Calculated properties

Formula; Space group; Case; Functional; Enthalpy of formation [eV/atom]
CaCuRhSi2; I4/mmm; random alloy; r2SCAN; -0.7